First-principles data

## TaNbS4 (space group P-6m2), neutral C interstitial, 24-atom cell, from the pure elements
rVV10 results
formation energy: 3.13 eV

## ordered Sn0.5Ge0.5Se (space group Pmc21, orthorhombic), neutral Ge monovacancy (V_Ge), 32-atom host supercell, chemical potentials taken from the elemental phases
rVV10 results
formation energy: 1.62 eV